Simulation summary

With HSE06, we obtain for a Ru dopant on an In site in c-indium oxide (S6-symmetric In site, charge +2, 3 unpaired electrons) a radial distance R of the 6 nearest O atoms from Ru of 1.97 angstrom and a spring constant along the Ru–O axis for each of the 6 nearest O atoms of 6.6 eV/Å².